| Formula | Symmetry | Method | Average phonon linewidth-to-frequency ratio at room temperature from the Boltzmann transport equation with PBEsol [%] | κL along the lowest-κL direction (PBEsol, 300 K) [W m-1 K-1] | Ratio of highest to lowest directional phonon thermal conductivity at room temperature calculated with PBEsol | Largest principal value of the PBEsol BTE lattice thermal conductivity tensor at room temperature [W m-1 K-1] | PBEsol BTE phonon MFP at 50% thermal conductivity accumulation at room temperature [nm] | κl,avg (300 K, isotopically pure, BTE, PBEsol) [W m-1 K-1] |
|---|---|---|---|---|---|---|---|---|
| AgYSe2 | P3m1 | DFT (PBEsol) | 6.7 | 0.73 | 1.6 | 1.17 | 20.6 | 1.03 |